Calculated properties

Within PET-OMATPES, in a cluster expansion on structures that the potential relaxed and DFT didn't, Cu3Au-type MnPd₃ (pair: Mn Pd) is found to have an order–disorder transition temperature from an MLIP-based cluster expansion of 1070 K, a complete disordering temperature (MLIP-based cluster expansion) of 1090 K, an antisite fraction at 1000 K from an MLIP-based cluster expansion of 11.3 % and an ordering energy from an MLIP-based cluster expansion of 71 meV per atom.
orthorhombic Ti₂NbSn (Cmcm, No. 63) (pair: Nb Ti) was studied in PET-MAD, in a cluster expansion on structures that the potential relaxed and DFT didn't, where its order–disorder transition temperature from an MLIP-based cluster expansion equals 1260 K, its complete disordering temperature (MLIP-based cluster expansion) equals 1280 K, its antisite fraction at 1000 K from an MLIP-based cluster expansion equals 7.1 % and its ordering energy from an MLIP-based cluster expansion equals 49 meV per atom.
Within PET-MAD, in a cluster expansion on structures that the potential relaxed and DFT didn't, Ba2RhCu (P63/mmc) (pair: Cu Rh) is found to have an order–disorder transition temperature from an MLIP-based cluster expansion of 260 K, a complete disordering temperature (MLIP-based cluster expansion) of 430 K, an antisite fraction at 1000 K from an MLIP-based cluster expansion of 49.2 % and an ordering energy from an MLIP-based cluster expansion of 9 meV per atom.
tetragonal Nd₂SnTe (I4₁/amd, No. 141) (pair: Sn Te) was studied in PET-OMat, in a cluster expansion on structures that the potential relaxed and DFT didn't, where its order–disorder transition temperature from an MLIP-based cluster expansion equals 660 K, its complete disordering temperature (MLIP-based cluster expansion) equals 680 K, its antisite fraction at 1000 K from an MLIP-based cluster expansion equals 50 % and its ordering energy from an MLIP-based cluster expansion equals 30 meV per atom.
tetragonal ZnBeTe₂ (I4̄2d, No. 122) (pair: Be Zn) was studied in PET-MAD, in a cluster expansion on structures that the potential relaxed and DFT didn't, where its order–disorder transition temperature from an MLIP-based cluster expansion equals 310 K, its complete disordering temperature (MLIP-based cluster expansion) equals 320 K, its antisite fraction at 1000 K from an MLIP-based cluster expansion equals 50 % and its ordering energy from an MLIP-based cluster expansion equals 11 meV per atom.